Crystal, System, Method, Remark, "Aluminum partial atomic charge (IAO scheme, ground state) [e]"
amorphous Al2O3 on amorphous InGa3Zn2O8, Al atom (bonded to 4 O at 1.74 to 1.83 Å; 2.7 Å from the defect's centre; 2.7 Å into the amorphous Al2O3 from the interface) at an O vacancy with added 2 H (charge +4; 0.4 Å into the amorphous Al2O3 from the interface) in a stack, HSE06, one small model of the interface; includes a wider rearrangement of the stack; an unsure alignment; the passivant doesn't stay bonded at the defect, 1.37